When unstrained Bi2O3 (α, monoclinic, P21/c) is measured, the band gap is 2.8 eV. Calculations on epsilon-bismuth trioxide (uniaxial [100] strain of +2%) with GW (G0W0@r²SCAN) yield a computed energy band gap of 3.25 eV.